Computed values

According to DFT-r2SCAN, YbCd4O(BO3)3 (Cm) has a saturation magnetisation μ_0M_s of 0.055 T. According to DFT-r2SCAN, Sc5Si2Te2 (Cmce) has a saturation magnetisation μ_0M_s of 0.12 T and a spin polarization at EF of -6 %.